We ran RPBE on vanadium substituting for Cu in θ-CuAl2 in I4/mcm, No. 140 (remark: not checked against measurements) and found that its relaxation volume is 5.4 Å³, its local moment on the solute is 0.8 μB, its change in the total moment from the defect is 1.0 μB, its slope of the formation energy with tensile biaxial strain in the (001) plane is -65 meV/% and its slope of the formation energy with tensile strain under uniaxial stress along [100] is -21 meV/%.